Q: What does DFT (r2SCAN) give for ordered Mg<sub>0.5</sub>Hg<sub>0.5</sub>SiP<sub>2</sub> (space group I-4)?
A: The nearest neighbours (Si–P) is 2.25 Å, the nearest neighbours (Mg–P) is 2.53 Å and the nearest neighbours (Hg–P) is 2.57 Å.